Simulation summary

r2SCAN meta-GGA predicts that ordered Hf0.75Zr0.25O2 [P1] has a bulk modulus of 218 GPa.
r2SCAN meta-GGA predicts that Zn2TaN3 [Imm2] has a shear modulus of 63 GPa and a Young's modulus of 167 GPa.
HSE06 hybrid DFT predicts that NdLuSc2O6 [Pmc21] (temperature: 300) has a lattice thermal conductivity along c at 300 K by the Boltzmann equation in HSE06 of 2.31 W/(m K).
r2SCAN+U predicts that CsCoO2 [Cmcm] has an energy of formation of -1.39 eV per atom.
HSE06 hybrid DFT gives Be2GeN2 [Cmc2_1] a calculated band gap of 0.29 eV.
DFT (PBEsol) gives Bi4Ti3O12 (bismuth titanate) [I-43d] a calculated band gap of 3.72 eV. In experiments on Bi4Ti3O12 (phase not stated), the band gap is 3.1 eV.
r2SCAN+rVV10 gives the ZnBe3Se4 (210) surface [Pmn2_1] a surface energy of 0.60 J/m².
HSE06 hybrid DFT predicts that MgZnBe2S4 [I-4] has a calculated band gap of 4.13 eV.
r2SCAN+rVV10, harmonic gives stannite-type Cu2ZnSiTe4 a root-mean-square displacement of Cu along one axis at 298 K by r2SCAN with dispersion forces of 0.124 Å.
PBEsol+DMFT at 600 K with a fixed double counting predicts that Fe3Co2NiSi2 [R3m] (double counting: fixed, bands: pbesol, kelvin: 600) has a resistivity's change with a tenth of the assumed scattering rate of 4 %, a paramagnet's power factor at 600 K by DMFT of 5.8 μW/(cm K²) and a paramagnet's electronic thermal conductivity at 600 K by DMFT of 9.4 W/(m K).
r2SCAN+rVV10 predicts that LiMgTaO3 [Imm2] has a volume of 9.4 Å³ per atom.
r2SCAN meta-GGA predicts that ordered Hf0.5Zr0.5O2 [P-4m2] (remark: the crystal is unstable) has an energy given off on taking up solid Si of 0.13 eV per Si atom.
r2SCAN+rVV10 gives K2CaBi2 [P4/mbm] a calculated least direct gap of 0.39 eV.
r2SCAN meta-GGA predicts that Cd3InAsSe2S [Pmm2] has an electronic permittivity by r2SCAN of 7.54.
r2SCAN meta-GGA gives the MgAlB4 (131) surface [Cmmm] a work function of 4.27 eV.
r2SCAN meta-GGA gives pyrite iron disulfide a shear modulus of 145 GPa and a Young's modulus of 331 GPa. As measured, FeS2 (Pa-3) has a shear modulus of 125.8 GPa (pyrite, isotropic mean value for mineral) and a Young's modulus of 299.9 GPa (pyrite).
DFT (PBEsol) gives Sc3B3N [R-3m] a density of 3.81 g/cm³, an energy above competing phases of 23 meV/atom and a states at Fermi level of 0.38 per eV per atom.
r2SCAN+rVV10 gives Se11S [C2] a lattice thermal conductivity in its best direction at 300 K by the Boltzmann equation in r2SCAN of 2.89 W/(m K).
r2SCAN meta-GGA gives Pd8AuGe2 [C2/m] a shear modulus of 41 GPa and a Young's modulus of 113 GPa.
G0W0 from r2SCAN predicts that ScTaN2 [P6_3/mmc] has a lifetime of electrons at 2 eV by G0W0 of 16.8 fs, an inelastic mean free path of electrons at 2 eV by G0W0 of 6.7 nm, an inelastic mean free path of electrons at 5 eV by G0W0 of 1.1 nm, a lifetime of holes at 2 eV by G0W0 of 22.5 fs and an inelastic mean free path of holes at 2 eV by G0W0 of 10.1 nm.
Boltzmann transport at a constant relaxation time (r2SCAN's bands fitted to HSE06's, with spin-orbit coupling) predicts that AuAt [F-43m] has a complexity factor with 10²⁰ holes per cm³ at 300 K of 1.3.
r2SCAN+rVV10 predicts that the Hf3Te4 (10-10) surface [P6_3/m] has a surface energy of 0.72 J/m².
r2SCAN meta-GGA gives SrC2 (strontium carbide) [Cmce] an energy of formation of -0.14 eV per atom. In experiments on SrC2 (I4/mmm), the formation enthalpy is -18 kcal/mol (298 K).
r2SCAN meta-GGA predicts that Ni2CrWO8 [P1] has an energy of formation of -1.74 eV per atom.
G0W0 from r2SCAN (with r2SCAN's spin-orbit coupling added) gives MgZnTe2 [R3m] a calculated least direct gap by G0W0 with spin-orbit coupling of 2.57 eV and a calculated excess of the least direct gap over the band gap by G0W0 with spin-orbit coupling of 0.00 eV.
DD-RSH-CAM with spin-orbit coupling predicts that orthorhombic zinc silicon nitride has a calculated excess of the least direct gap over the band gap by DD-RSH-CAM of 0.38 eV.
r2SCAN meta-GGA predicts that CsTiWO4(AsO4) [P3] has an energy of formation of -2.30 eV per atom.
r2SCAN meta-GGA gives TiTa4W4Sn [R3m] a volume of 17.1 Å³ per atom.
r2SCAN meta-GGA predicts that ScCoB4 [Cmmm] has a volume of 8.6 Å³ per atom.
r2SCAN meta-GGA gives YbMn4Be10As10 [C2/m] an energy of formation of -0.35 eV per atom.
r2SCAN meta-GGA gives Cr5B3 [I4/mcm] a density of 6.73 g/cm³, an energy above competing phases of 39 meV/atom, a cohesive energy of 4.78 eV/atom and a states at Fermi level of 0.70 per eV per atom.
r2SCAN meta-GGA predicts that the Ir3Sn2Bi (10-10) surface [P-62m] has a surface energy of 1.35 J/m².